When the O 1s core level of AlV2O4 (space group I41/amd) (reference: IrO2, in space group 136) is calculated with DFT-r2SCAN, the core-level binding energy referenced to the Fermi level is 530.83 eV, the XPS chemical shift is 0.83 eV, the ΔBE (initial-state contribution) is -0.35 eV and the final-state contribution to the CLS is 1.18 eV.
We ran DFT-r2SCAN on Ba 3d core-level photoemission in Ba6SbSe4 (space group Cmcm, no. 63) (reference: barium, in space group 229) and found that its core-level binding energy referenced to the Fermi level is 780.77 eV, its XPS chemical shift is 0.27 eV, its ΔBE (initial-state contribution) is -0.37 eV and its final-state contribution to the CLS is 0.63 eV.
When Pt 4f core-level photoemission in L11 PtCu (space group R-3m, no. 166) (reference: platinum, in space group 225) is calculated with DFT-r2SCAN, the core-level binding energy referenced to the Fermi level is 71.30 eV, the XPS chemical shift is 0.23 eV, the ΔBE (initial-state contribution) is -0.08 eV and the final-state contribution to the CLS is 0.30 eV.
When Mn 2p core-level photoemission in Mn2Al3 (space group P4_132, no. 213) (reference: ferromagnetic MnP, in space group 62) is calculated with DFT-r2SCAN, the core-level binding energy referenced to the Fermi level is 638.53 eV, the XPS chemical shift is -0.17 eV, the ΔBE (initial-state contribution) is -0.38 eV and the final-state contribution to the CLS is 0.21 eV.
When Si 2p core-level photoemission in Ni4Ge3Si (space group P2_1/m, no. 11) (reference: silicon, in space group 227) is calculated with DFT-r2SCAN, the core-level binding energy referenced to the Fermi level is 99.22 eV, the XPS chemical shift is 0.43 eV, the ΔBE (initial-state contribution) is 0.83 eV and the final-state contribution to the CLS is -0.40 eV.
We ran DFT-HSE06 on Pd 3d5/2 core-level photoemission in B2 PdAl (space group Pm-3m, no. 221) and found that its core-level binding energy referenced to the Fermi level is 334.93 eV.
We ran DFT-r2SCAN on C 1s core-level photoemission in anti-CdI2-type Ta2C (reference: graphite, in space group 194) and found that its core-level binding energy referenced to the Fermi level is 282.86 eV, its XPS chemical shift is -1.54 eV, its ΔBE (initial-state contribution) is -0.55 eV and its final-state contribution to the CLS is -0.99 eV.
When Ba 3d core-level photoemission in BaAg2Sn (space group R-3m, no. 166) (reference: barium, in space group 229) is calculated with DFT-r2SCAN, the core-level binding energy referenced to the Fermi level is 780.41 eV, the XPS chemical shift is -0.09 eV, the ΔBE (initial-state contribution) is -0.42 eV and the final-state contribution to the CLS is 0.34 eV.
When Co 2p core-level photoemission in V3Co (space group Pm-3n, no. 223) (reference: CoTe2, in space group 164) is calculated with DFT-r2SCAN, the core-level binding energy referenced to the Fermi level is 778.70 eV, the XPS chemical shift is 0.64 eV, the ΔBE (initial-state contribution) is 0.89 eV and the final-state contribution to the CLS is -0.24 eV.
We ran DFT-r2SCAN on In 3d core-level photoemission in LaPdIn2 (space group Cmcm, no. 63) (reference: indium, in space group 139) and found that its core-level binding energy referenced to the Fermi level is 443.58 eV, its XPS chemical shift is -0.32 eV, its ΔBE (initial-state contribution) is -0.27 eV and its final-state contribution to the CLS is -0.05 eV.
We ran DFT-HSE06 on La 3d5/2 core-level photoemission in La3TiSb5 (space group P6_3/mcm, no. 193) and found that its core-level binding energy referenced to the Fermi level is 826.75 eV.
We ran DFT-r2SCAN on Co 2p core-level photoemission in full-Heusler Co2MnSn (reference: CoTe2, in space group 164) and found that its core-level binding energy referenced to the Fermi level is 777.79 eV, its XPS chemical shift is -0.27 eV, its ΔBE (initial-state contribution) is -0.16 eV and its final-state contribution to the CLS is -0.11 eV.
When B 1s core-level photoemission in orthorhombic Cr2B (reference: ZrB2, in space group 191) is calculated with DFT-r2SCAN, the core-level binding energy referenced to the Fermi level is 187.40 eV, the XPS chemical shift is -0.50 eV, the ΔBE (initial-state contribution) is -0.28 eV and the final-state contribution to the CLS is -0.22 eV.
When Zr 3d core-level photoemission in WC-type ZrTe (reference: zirconium, in space group 194) is calculated with DFT-r2SCAN, the core-level binding energy referenced to the Fermi level is 179.79 eV, the XPS chemical shift is 0.99 eV, the ΔBE (initial-state contribution) is 1.05 eV and the final-state contribution to the CLS is -0.06 eV.
We ran DFT-r2SCAN on Cu 2p core-level photoemission in L12-ordered CuAu3 (reference: copper, in space group 225) and found that its core-level binding energy referenced to the Fermi level is 932.27 eV, its XPS chemical shift is -0.43 eV, its ΔBE (initial-state contribution) is -0.90 eV and its final-state contribution to the CLS is 0.47 eV.
When the Ge 3d core level of Y3Rh4Ge13 (space group Pm-3n) (reference: germanium, in space group 227) is calculated with DFT-r2SCAN, the core-level binding energy referenced to the Fermi level is 29.03 eV, the XPS chemical shift is -0.33 eV, the ΔBE (initial-state contribution) is 0.07 eV and the final-state contribution to the CLS is -0.40 eV.
We ran DFT-r2SCAN on Ta 4f core-level photoemission in Ta2Co (space group I4/mcm, no. 140) (reference: tantalum, in space group 229) and found that its core-level binding energy referenced to the Fermi level is 22.18 eV, its XPS chemical shift is 0.58 eV, its ΔBE (initial-state contribution) is 0.51 eV and its final-state contribution to the CLS is 0.07 eV.
When P 2p core-level photoemission in tetragonal BaNi2P4 (reference: CoP, in space group 62) is calculated with DFT-r2SCAN, the core-level binding energy referenced to the Fermi level is 128.91 eV, the XPS chemical shift is -0.59 eV, the ΔBE (initial-state contribution) is -0.69 eV and the final-state contribution to the CLS is 0.10 eV.
We ran DFT-r2SCAN on Mg 2p core-level photoemission in Sc2MgGa2 (space group P4/mbm, no. 127) (reference: magnesium, in space group 194) and found that its core-level binding energy referenced to the Fermi level is 48.90 eV, its XPS chemical shift is -0.60 eV, its ΔBE (initial-state contribution) is -0.85 eV and its final-state contribution to the CLS is 0.25 eV.
We ran DFT-r2SCAN on the Ti 2p core level of Ti3AlC2 (space group P63/mmc) (reference: titanium, in space group 194) and found that its core-level binding energy referenced to the Fermi level is 453.93 eV, its XPS chemical shift is 0.13 eV, its ΔBE (initial-state contribution) is -0.21 eV and its final-state contribution to the CLS is 0.34 eV.
We ran DFT-r2SCAN on Zn 2p core-level photoemission in Zr3Zn3N (space group Fd-3m, no. 227) (reference: zinc, in space group 194) and found that its core-level binding energy referenced to the Fermi level is 1021.23 eV, its XPS chemical shift is -0.57 eV, its ΔBE (initial-state contribution) is -0.36 eV and its final-state contribution to the CLS is -0.21 eV.
When Se 3d core-level photoemission in Pd17Se15 (space group Pm-3m, no. 221) (reference: 2H-NbSe2, in space group 194) is calculated with DFT-r2SCAN, the core-level binding energy referenced to the Fermi level is 54.14 eV, the XPS chemical shift is 1.04 eV, the ΔBE (initial-state contribution) is 1.32 eV and the final-state contribution to the CLS is -0.28 eV.
We ran DFT-r2SCAN on Si 2p core-level photoemission in Sc2AlSi2 (space group P4/mbm, no. 127) (reference: silicon, in space group 227) and found that its core-level binding energy referenced to the Fermi level is 98.68 eV, its XPS chemical shift is -0.11 eV, its ΔBE (initial-state contribution) is 0.20 eV and its final-state contribution to the CLS is -0.31 eV.
We ran DFT-r2SCAN on Y 3d core-level photoemission in YAuSi (space group P6_3/mmc, no. 194) (reference: yttrium, in space group 194) and found that its core-level binding energy referenced to the Fermi level is 156.51 eV, its XPS chemical shift is 0.71 eV, its ΔBE (initial-state contribution) is 0.43 eV and its final-state contribution to the CLS is 0.28 eV.
We ran DFT-HSE06 on the Si 2p3/2 core level of CoNi3Si8 (space group Pm-3m) and found that its core-level binding energy referenced to the Fermi level is 100.10 eV.
We ran DFT-r2SCAN on Zr 3d core-level photoemission in Zr2AsPS2 (space group Imm2, no. 44) (reference: zirconium, in space group 194) and found that its core-level binding energy referenced to the Fermi level is 179.72 eV, its XPS chemical shift is 0.92 eV, its ΔBE (initial-state contribution) is 0.56 eV and its final-state contribution to the CLS is 0.36 eV.
We ran DFT-r2SCAN on the Pd 3d core level of Hf2Pd (space group Fd-3m) (reference: palladium, in space group 225) and found that its core-level binding energy referenced to the Fermi level is 337.22 eV, its XPS chemical shift is 2.14 eV, its ΔBE (initial-state contribution) is 1.63 eV and its final-state contribution to the CLS is 0.51 eV.
We ran DFT-r2SCAN on Pd 3d core-level photoemission in ScPd2In4 (space group P4/mmm, no. 123) (reference: palladium, in space group 225) and found that its core-level binding energy referenced to the Fermi level is 336.52 eV, its XPS chemical shift is 1.44 eV, its ΔBE (initial-state contribution) is 0.76 eV and its final-state contribution to the CLS is 0.68 eV.
We ran DFT-r2SCAN on Pd 3d core-level photoemission in L10 MnPd (space group P4/mmm, no. 123) (reference: palladium, in space group 225) and found that its core-level binding energy referenced to the Fermi level is 336.97 eV, its XPS chemical shift is 1.89 eV, its ΔBE (initial-state contribution) is 1.21 eV and its final-state contribution to the CLS is 0.68 eV.
When the Au 4f core level of A15 V3Au (space group Pm-3n) (reference: gold, in space group 225) is calculated with DFT-r2SCAN, the core-level binding energy referenced to the Fermi level is 85.14 eV, the XPS chemical shift is 1.14 eV, the ΔBE (initial-state contribution) is 1.48 eV and the final-state contribution to the CLS is -0.34 eV.
We ran DFT-r2SCAN on P 2p core-level photoemission in NbP (space group I4_1md, no. 109) (reference: CoP, in space group 62) and found that its core-level binding energy referenced to the Fermi level is 128.12 eV, its XPS chemical shift is -1.38 eV, its ΔBE (initial-state contribution) is -1.60 eV and its final-state contribution to the CLS is 0.22 eV.
We ran DFT-r2SCAN on Ir 4f core-level photoemission in YIrSi (space group Pnma, no. 62) (reference: iridium, in space group 225) and found that its core-level binding energy referenced to the Fermi level is 60.22 eV, its XPS chemical shift is -0.58 eV, its ΔBE (initial-state contribution) is -0.87 eV and its final-state contribution to the CLS is 0.29 eV.